{"formula": "InAlSe2", "sg": "P-1", "case": "(100) surface, 4.9 Å film", "xc": "HISS", "calculated E_gap [eV]": 2.2}
{"formula": "CaGeO3", "sg": "R-3", "case": "(11-20) surface, 10.3 Å film", "xc": "DFT-HSE06", "calculated E_gap [eV]": 4.8}